Computed values

Calculations on interstitial H atom in the vicinity of the a-Hf0.5Zr0.5O2/a-SiO2 interface (on the a-Hf0.5Zr0.5O2 side, 4.5 Å from interface 1, bonds: 1 O at charge +2, 1 Hf and 1 Zr at charge -2) with TASK (remark: one site in one model; the glass itself may hold the carrier; its depth differs with its charge; the same calculation in HSE06 missed its lab check) yield a thermodynamic charge-state transition energy (-1/-2) measured from the valence band top of amorphous Hf0.5Zr0.5O2 of 4.56 eV.